Formula	Case	Method	Density of states within about 0.2 eV of the Fermi level [states/eV per atom]	Mean Fermi velocity [10⁵ m/s]
γ′-TaCo3	+2% uniaxial strain along [001], other dimensions held	LDA	1.062	2.481